When Ga at the Σ9 (221)[1-10] symmetric tilt grain boundary in fcc Ag (substituting for Ag 2.5 Å from the boundary plane, one solute atom per 0.76 nm²) is calculated with r2SCAN (remark: this method missed its lab check), the E_seg vs. substitutional solute in bulk Ag (E_seg < 0: segregation favored) is -0.04 eV.